Calculated properties

compound; system; functional; remark; result
GaN(10-10) with all top-layer Ga and N atoms singly terminated by OH and H, respectively; etch step *Ga + *OH + HF(g) + NH3(g) → *Ga-F + H2O(g) + NH3(g) (HF turning OH into H2O, with NH3 as the proton's relay), 0.99 nm² surface cell; RPBE//r2SCAN+rVV10; "not checked against measurements; a higher saddle may lie on the way; the saddle covers only a later part of the step"; "kinetic barrier from the starting point of the reaction pathway 0.55 eV; transition state energy ETS referenced to the free reactants -0.17 eV; max(E_later − E_earlier) over all pairs of states on the reaction pathway, desorption included 0.55 eV"
a-SiO2, surface OH number density = 4.1 per nm²; "etch step (*O)2SiF2 + HF(g) + NH3(g) → (*O)SiF3 + *OH + NH3(g) (HF breaking the Si-O back bond, with NH3 as the proton's relay; once the site has reacted with 1 HF), initial bond lengths at one Si site: Si–F 1.57 and 1.57 Å, Si–O 1.61 and 1.61 Å, cell area 1.45 nm²"; r2SCAN+rVV10; "this method missed its lab check on barriers; one patch of a glass that a learned potential made; one site of one small amorphous model; the surface is metastable, as it has a lower form"; "activation barrier relative to the adsorbed state 0.64 eV; apparent activation barrier relative to the separated reactants -1.04 eV; activation energy of the reverse reaction, measured from an intermediate 0.30 eV"
Ge(100)-(2×1) fully covered by SH–Ge–Ge–H dimers, all oriented the same way within the row; etch step (*Ge)2(*GeH)Ge(SH) + HCl(g) → (*Ge)2(*GeH)GeCl + H2S(g) (HCl replacing SH), at the Ge whose 2.27 Å bond ruptures, initially bound to S at 2.27 Å and to Ge at 2.45, 2.46 and 2.51 Å, lateral cell area 1.28 nm²; r2SCAN+rVV10; this method missed its lab check on barriers; "activation barrier relative to the adsorbed reactants 0.81 eV; transition state energy ETS referenced to the free reactants 0.42 eV; reverse barrier height measured from the adsorbed product state 0.81 eV"
Si0.5Ge0.5(100)-(2×1), with one H on each dimer atom; etch step (*Ge)(*Si)(*SiH)Ge(OH) + H2O(g) → (*Ge)(*Si)Ge(OH)2 + *SiH2 (H2O breaking the Ge-Si dimer bond), at the Ge that starts bonded to O at 1.81, Si at 2.40, Si at 2.48 and Ge at 2.45 Å, whose 2.48 Å bond breaks, 1.22 nm² cell; HSE06-D3(BJ)//r2SCAN+rVV10; "r2SCAN+rVV10 missed its lab check on barriers; one random arrangement of the alloy"; "activation barrier relative to the adsorbed reactants 1.43 eV; transition state energy ETS referenced to the free reactants 0.97 eV; backward activation energy Ea,b 1.23 eV"
Cl/NH-terminated β-Si3N4(0001) (6.0 Cl/nm², 6.0 NH/nm²); etch step (*N)2(*NH)SiCl + HF(g) + HF(g) → (*N)(*NH)SiClF + *NH + HF(g) (HF breaking the Si-N back bond (to *N), with a second HF as the proton's relay), 1.50 nm² surface cell; rev-vdW-DF2//r2SCAN+rVV10; "r2SCAN+rVV10 missed its lab check on barriers; a higher saddle may lie on the way; the saddle covers only a later part of the step"; "activation barrier relative to the adsorbed reactants 1.92 eV; transition state energy ETS referenced to the free reactants 1.40 eV"
amorphous TeO2; reaction Te-O + NH3 → Te-NH2 + H-O of one molecule with one Te-O bond, at the bond with the lowest transition state found; r2SCAN on r2SCAN+rVV10 geometries; "barely checked against measurements; a learned potential made the glass; probably about 0.2 eV too low, to judge by coupled cluster on molecules"; activation barrier ΔE‡ referenced to the molecule's most stable precursor state at the bond 0.57 eV
slab of Si(111) in which every first-layer atom is bonded to one OH; etch step (*Si)3Si(OH) + HCl(g) → (*Si)3SiCl + H2O(g) (HCl replacing OH), 1.15 nm² surface cell; HSE06-D3(BJ)//r2SCAN+rVV10 with a CCSD(T) cluster correction; "r2SCAN+rVV10 missed its lab check on barriers; a higher saddle may lie on the way; the saddle covers only a later part of the step"; activation barrier relative to the adsorbed reactants 0.60 eV
InSb (110) surface, otherwise clean; "reaction AsH2C(CH3)3(g) + CH3* → AsHC(CH3)3* + CH4(g) (exchange with a surface group; the molecule's H atom bonds to the surface group's C atom, and the rest of the molecule stays on the surface) at a surface In atom, H* on an Sb next to the site, 1.80 nm² cell"; RPBE//r2SCAN+rVV10; not checked against measurements; "activation barrier relative to the adsorbed state 1.18 eV; relative energy of the transition state (zero = separated reactants) 1.15 eV; activation energy of the reverse reaction starting from the adsorbed products 1.61 eV"
bare amorphous HfO2; ligand transfer O* + CF4 → O-CF3* + F*, which hands F to a top Hf atom (originally bonded to 5 O), 1.19 nm² cell; ωB97M-V//r2SCAN+rVV10; "not checked against measurements; a lower path may exist; one patch of a glass that a learned potential made"; "activation barrier relative to the adsorbed state 1.87 eV; apparent activation barrier relative to the separated reactants 1.39 eV; activation barrier in the reverse direction 3.54 eV; effective activation energy Ea,eff (largest uphill climb from any state to a later one) 1.87 eV"
fluorinated monoclinic ZrO2(-111), with 18.0 F per nm²; "ligand transfer F* + AlCl(CH3)2 → Cl* + AlF(CH3)2, which hands Cl to a top Zr atom (originally bonded to 5 F and 3 O; already with 2 Cl in place of as many F), 1.33 nm² cell"; r2SCAN+rVV10; "this method missed its lab check on barriers; the starting surface has a lower form; the surface is metastable, as it has a lower form"; "activation barrier relative to the adsorbed state 0.79 eV; apparent activation barrier relative to the separated reactants -0.67 eV; Ea,rev (from the adsorbed products) 0.35 eV"
AlSb (110) surface, otherwise clean; reaction Cl* + H* → HCl(g) (recombinative desorption) at two top atoms that face each other across a trough (Al-Cl and Sb-H), 1.61 nm² surface cell; RPBE//r2SCAN+rVV10; "r2SCAN+rVV10 missed its lab check on barriers; a lower path may exist; no saddle was found"; reaction barrier 0.86 eV
amorphous Al2O3 with 7.2 F per nm²; etch step HCl(g) → Cl (on 1 Al) + H (on 1 O), with the surface's O-Al and O-Al parted (HCl splitting its H-Cl bond, starting over Al and O), 1.11 nm² cell; HSE06-D3(BJ)//r2SCAN+rVV10; "not checked against measurements; a lower path may exist; a surface atom is also pulled from its site; one patch of a glass that a learned potential made; the surface is metastable, as it has a lower form"; "activation barrier relative to the adsorbed reactants 0.45 eV; transition state energy ETS referenced to the free reactants -0.23 eV; backward activation energy Ea,b 0.91 eV"